Calculated properties

formula	space group	case	theory	remark	result	experiment
AgTlTe	P-6m2	-	vdW-DF3-opt2	doubtful: it includes the strain energy of another functional's geometry	energy relative to the Pnma phase 41.26 meV atom⁻¹	-
BaYNO	P4/mmm	-	HSE	-	enthalpy of formation -1.86 eV/atom	-
ilmenite-type ZnGeO3	R-3	-	r²SCAN	-	length of lattice vector a 4.976 angstrom; lattice parameter c 13.86 angstrom; ρ_calc 6.233 g/cm3; average nearest-neighbor distance ⟨dNN⟩ 1.899 angstrom; minimum pair distance r_min around Zn sites 1.997 angstrom	a = 4.957, c = 13.86 Å (ilmenite type, high-pressure phase)
Sc2CuAl3	Cm	-	MACE-MPA-0 (machine-learned potential)	-	average volume per atom 17.7 Å³/atom	-
AgC2N3	Cmcm	-	r2SCAN+rVV10	-	theoretical minimum direct energy gap 3.325 eV	-
Al5P2As2Bi	R3m	(0001) in-plane biaxial strain of -1.5%, no out-of-plane cell relaxation	r²SCAN	-	D(E) averaged from about 0.2 eV below to about 0.2 eV above EF 0.068 states/eV per atom; E(ε) − E(0) 5.811 meV atom⁻¹; average in-plane stress (tensile positive) -2.737 GPa	-
Zr3HfCN3	I4mm	-	MACE-MPA-0 (machine-learned potential)	-	average volume per atom 12.2 Å³/atom	-
BaS3	Cmcm	-	GGA-PBEsol	without LO-TO splitting	top zone-centre optical mode 486 1/cm	-
Y2SiSe	R-3m	lattice parameters set to Sc2SiSe values	optB88-vdW	-	D(E) averaged from about 0.2 eV below to about 0.2 eV above EF 0.255 states/eV per atom; Fermi velocity averaged over the Fermi surface 4.928 10⁵ m/s	-
SrNi2Si2N	I4/mmm	-	GGA-PBEsol	-	elastic stiffness coefficient c33 292.8 GPa; elastic stiffness coefficient c44 65.36 GPa; Hill-averaged Poisson ratio 0.314; isotropic aggregate VP 6.305 km/s; polycrystalline transverse sound velocity 3.283 km/s; elastic Debye temperature θD 451.1 K	-
RuAl7	Fmmm	-	r²SCAN	-	ρ_calc 4.024 g/cm3; average nearest-neighbor distance ⟨dNN⟩ 2.733 angstrom; length of lattice vector a 5.484 angstrom; lattice constant b 7.799 angstrom; lattice parameter c 11.19 angstrom; ⟨dNN⟩ (Ru site, 12-fold coordination) 2.743 angstrom	-
K2Li2PbO4	C2/m	-	LDA	doubtful: it includes the strain energy of another functional's geometry	enthalpy of formation -1.71 eV/atom	-
double perovskite Ba2YSbO6	-	-	TPSS	-	average volume per atom 15.1 Å³/atom	-
In3AlSb4	Amm2	-	r²SCAN	without LO-TO splitting	top zone-centre optical mode 295 1/cm	-
Ga4PSb3	P3m1	-	LDA	-	average volume per atom 25.7 Å³/atom	-
ZnCdS2	P-4m2	-	HISS	-	theoretical Eg 3.03 eV	-